Calculated properties

detailed balance with unit sticking on rev-vdW-DF2 run on CH2NH on Al-terminated NiAl(100) (remark: this method missed its lab check on binding energies) finished: lg(k_des/s⁻¹) at T = 200 °C = -11.7, lg(k_des/s⁻¹) at T = 300 °C = -6.5, lg(k_des/s⁻¹) at T = 400 °C = -3.0